Computed values

| formula | system | method | remark | interfacial Zr–Ru contact density (Zr in the film, Ru in the electrode) [per nm²] | minimum Zr(film)–Ru(electrode) interatomic distance d_min [Å] | average Zr–Ru contact length (Zr in the film, Ru in the electrode) [Å] |
|---|---|---|---|---|---|---|
| a shorted capacitor of polar (Pca21) ZrO2 (111) between Ru(0001) electrodes | 6 cation planes thick, hcp Ru strained to fit the film, abrupt single-domain model, polarization counted from cubic fluorite, with 1/2 N added for each outermost cation at its top interface, polarized away from the top interface, at the interface that the polarization points away from | r²SCAN+rVV10 | not checked against measurements | 26.3 | 3.07 | 3.52 |